| Compound | Method | Remark | G_ads (harmonic), 10 Pa, 200 °C [eV] | G_ads (harmonic), 10 Pa, 300 °C [eV] | G_ads (harmonic), 10 Pa, 400 °C [eV] |
|---|---|---|---|---|---|
| CH3I adsorbed on the Mo(110) surface | optB88-vdW//rev-vdW-DF2 | the same calculation in rev-vdW-DF2 missed its lab check on binding energies | -0.16 | 0.06 | 0.28 |
| CH3CH2NHCH3 adsorbed on the Ru(0001) surface | r2SCAN+rVV10//rev-vdW-DF2 | the same calculation in rev-vdW-DF2 missed its lab check on binding energies | -0.31 | -0.05 | 0.21 |
| CH3OH adsorbed on Ni-terminated δ-Ni2Si(100) (axes b < a < c) | RPBE//rev-vdW-DF2 | the same calculation in rev-vdW-DF2 missed its lab check on binding energies | 0.85 | 1.09 | 1.31 |
| atomic F adsorbed on Si-terminated C49-TiSi2(021) (axes a < c < b) | RPBE//rev-vdW-DF2 | the same calculation in rev-vdW-DF2 missed its lab check on binding energies | -3.67 | -3.46 | -3.25 |
| HF adsorbed on Si-terminated t-MoSi2(112) | RPBE//rev-vdW-DF2 | the same calculation in rev-vdW-DF2 missed its lab check on binding energies | 0.84 | 1.02 | 1.21 |
| AlBrCl2(ads) on Al3Ti(110) with Al termination | r2SCAN+rVV10//rev-vdW-DF2 | the same calculation in rev-vdW-DF2 missed its lab check on binding energies | -0.87 | -0.61 | -0.35 |
| HCl on Al-terminated γ-TiAl(110) | rev-vdW-DF2 | this method missed its lab check on binding energies | 0.70 | 0.89 | 1.08 |
| Ir(CH2CHCHCH2)Cp adsorbed on Ir(211) | RPBE//rev-vdW-DF2 | the same calculation in rev-vdW-DF2 missed its lab check on binding energies | -0.42 | -0.12 | 0.19 |
| WOI adsorbed on W(110) | r2SCAN+rVV10//rev-vdW-DF2 | the same calculation in rev-vdW-DF2 missed its lab check on binding energies | -5.53 | -5.22 | -4.92 |
| RhCl(CO)2 adsorbed on the Rh(111) surface | RPBE//rev-vdW-DF2 | the same calculation in rev-vdW-DF2 missed its lab check on binding energies | -0.51 | -0.23 | 0.06 |
| H2 adsorbed on the Ni(111) surface | optB88-vdW//rev-vdW-DF2 | the same calculation in rev-vdW-DF2 missed its lab check on binding energies | 0.72 | 0.91 | 1.09 |
| SiCl(CH3)3 adsorbed on the Cu(111) surface | rev-vdW-DF2 | this method missed its lab check on binding energies | 0.71 | 0.94 | 1.17 |
| SiBrI3(ads) on Mo3Si(110) with Si termination | optB88-vdW//rev-vdW-DF2 | the same calculation in rev-vdW-DF2 missed its lab check on binding energies | -1.11 | -0.83 | -0.56 |
| SiCl3N(CH3)2(ads) on NiSi2(111) with Si termination | rev-vdW-DF2 | this method missed its lab check on binding energies | 0.74 | 1.00 | 1.27 |
| C2H6 on the Al-terminated (001) surface of θ-phase CuAl2 | r2SCAN+rVV10//rev-vdW-DF2 | the same calculation in rev-vdW-DF2 missed its lab check on binding energies | 0.72 | 0.90 | 1.07 |
| AlF2I* on Al/Ir-terminated IrAl(110) | RPBE//rev-vdW-DF2 | the same calculation in rev-vdW-DF2 missed its lab check on binding energies; a pose with a barely broken bond is lower; some starts fell apart, so it may be short-lived | -0.36 | -0.09 | 0.18 |